Calculated properties

We ran r2SCAN ΔSCF on r2SCAN+rVV10 geometries on a Hf atom (bonded to 4 O, and to N of the surface) of intact adsorbed Hf(OMe)4 on β-Si3N4(0001) with 6.0 NH2 and 6.0 NH per nm² (coverage 0.67 per nm²) (remark: not checked against measurements; less sure for a transition metal in a compound) and found that its core-level Hf 4f7/2 binding-energy shift (relative to Hf bonded to 4 O in gaseous Hf(OMe)4) is -1.34 eV, its initial-state part of the Hf 4f7/2 shift (relative to Hf bonded to 4 O in gaseous Hf(OMe)4) is -0.41 eV and its final-state (screening) part of the Hf 4f7/2 shift (relative to Hf bonded to 4 O in gaseous Hf(OMe)4) is -0.93 eV.